First-principles data

amorphous SiO2 with 4.1×10¹⁴ OH/cm², reaction C5H9O2* + H2O → tBuCOOH + OH* at a full inhibitor layer of pivalic acid (bound by tBuCOOH + OH* → C5H9O2* + H2O; 2.8 per nm²), cell footprint 1.45 nm², gas pressure set to 10 Pa / transition-state theory on r²SCAN+rVV10 (remark: this method missed its lab check on layers' densities and losses; one patch of a glass that a learned potential made; the slab has a lower form) / Arrhenius desorption energy E_des of the gaseous product, T = 250 °C 0.55 eV / log10(ν_des / s⁻¹) of the gaseous product at 250 °C 16.6 / log10[k_des(product) (s⁻¹)] at 250 °C 11.4